{"compound": "Fe₂VSe₃", "space_group": "#11", "method": "r²SCAN+rVV10", "total magnetic moment per atom [Bohr magnetons per atom]": 0.00}
{"compound": "Lu₂Hg₉Ge₄F₂₄", "space_group": "#2", "method": "r²SCAN+D4", "total magnetic moment per atom [Bohr magnetons per atom]": 0.00}
{"compound": "Sc₄Rh₃Ir", "space_group": "#229", "method": "r2SCAN", "total magnetic moment per atom [Bohr magnetons per atom]": 0.00}
{"compound": "VSbO₅", "space_group": "#14", "method": "r2SCAN", "total magnetic moment per atom [Bohr magnetons per atom]": 0.00}
{"compound": "Ba₂CaBi₂", "space_group": "#36", "method": "r²SCAN+rVV10", "total magnetic moment per atom [Bohr magnetons per atom]": 0.00}
{"compound": "Hf₃Al₄C₆", "space_group": "#166", "method": "r2SCAN", "total magnetic moment per atom [Bohr magnetons per atom]": 0.00}
{"compound": "Rb₂Ru₂Re₄Te₁₁", "space_group": "#15", "method": "r2SCAN", "total magnetic moment per atom [Bohr magnetons per atom]": 0.00}
{"compound": "spinel CoFe2S4", "space_group": "Fd-3m", "method": "r2SCAN", "total magnetic moment per atom [Bohr magnetons per atom]": 0.77}
{"compound": "NaPb₄LaSe₆", "space_group": "#141", "method": "r2SCAN", "total magnetic moment per atom [Bohr magnetons per atom]": 0.00}
{"compound": "Ni₃Ga₂Ge", "space_group": "#191", "method": "r2SCAN", "total magnetic moment per atom [Bohr magnetons per atom]": 0.00}
{"compound": "CaPdSi₃", "space_group": "#107", "method": "r2SCAN", "total magnetic moment per atom [Bohr magnetons per atom]": 0.00}
{"compound": "BHF₂", "space_group": "#63", "method": "HSE06+D3", "total magnetic moment per atom [Bohr magnetons per atom]": 0.00}
{"compound": "Ba5Bi6O18", "space_group": "R3", "method": "r2SCAN", "total magnetic moment per atom [Bohr magnetons per atom]": 0.00}
{"compound": "Cs₈Rb₉O₄", "space_group": "#147", "method": "r²SCAN+rVV10", "total magnetic moment per atom [Bohr magnetons per atom]": 0.00}
{"compound": "MgPo", "space_group": "#186", "method": "r²SCAN+rVV10", "total magnetic moment per atom [Bohr magnetons per atom]": 0.00}
{"compound": "KBiTi₂O₆", "space_group": "#28", "method": "MS2", "total magnetic moment per atom [Bohr magnetons per atom]": 0.00}
{"compound": "Zn4In2As3I5", "space_group": "Pmm2", "method": "r2SCAN", "total magnetic moment per atom [Bohr magnetons per atom]": 0.00}
{"compound": "Tb₄As₃", "space_group": "#220", "method": "r²SCAN+rVV10", "remark": "4f moments left out", "total magnetic moment per atom [Bohr magnetons per atom]": 0.00}
{"compound": "ordered Ga₁.₂₅Al₀.₇₅O₃", "space_group": "#8", "method": "HSE06", "total magnetic moment per atom [Bohr magnetons per atom]": 0.00}
{"compound": "CdGe₂O₂N₂", "space_group": "#166", "method": "HSE06+D3", "total magnetic moment per atom [Bohr magnetons per atom]": 0.00}
{"compound": "Ba2PtTiO6", "space_group": "Fm-3m", "method": "r²SCAN+U", "total magnetic moment per atom [Bohr magnetons per atom]": 0.00}
{"compound": "ScAlTeO₆", "space_group": "#149", "method": "HSE06", "total magnetic moment per atom [Bohr magnetons per atom]": 0.00}
{"compound": "NbV₂O₆", "space_group": "#7", "method": "r²SCAN+U", "total magnetic moment per atom [Bohr magnetons per atom]": 0.33}
{"compound": "Ag₂TaNbS₄", "space_group": "#187", "method": "HSE06", "total magnetic moment per atom [Bohr magnetons per atom]": 0.00}